DFT results

formula  space group  method  ⟨ε_2^inter⟩ (800–2500 nm)
Sm2InGe2  P4/mbm  r2SCAN meta-GGA  26
orthorhombic Sc3RuCu2  Cmmm, orthorhombic  r2SCAN meta-GGA  29
Zr5CBi3  P63/mcm  r2SCAN meta-GGA  34
hexagonal La2B3Br  P-6m2, hexagonal  r2SCAN meta-GGA  17
tetragonal Y3NbPd12  P4/mmm, tetragonal  r2SCAN meta-GGA  18
rhombohedral Sc2BiS  R3m, rhombohedral  r2SCAN meta-GGA  17
tetragonal La4Cu3Sb8  I-42m, tetragonal  r2SCAN+rVV10  15
tetragonal Zr2Au3  I4/mmm, tetragonal  r2SCAN meta-GGA  29
Sc4TiN4  I4/m  r2SCAN meta-GGA  20
monoclinic Pt3Ag5  C2/m, monoclinic  r2SCAN meta-GGA  46
tetragonal La2MgBi  P4/mmm, tetragonal  r2SCAN+rVV10  21
HfNb2Re3  P4/mmm  r2SCAN meta-GGA  22
hexagonal GdAuIn  P-62m, hexagonal  r2SCAN meta-GGA  31
tetragonal BaPd4Si4  I4/m, tetragonal  r2SCAN meta-GGA  14
orthorhombic Zr3GeB  Cmcm, orthorhombic  r2SCAN meta-GGA  27
hexagonal Mg3RuPd2In3  P-62m, hexagonal  r2SCAN meta-GGA  51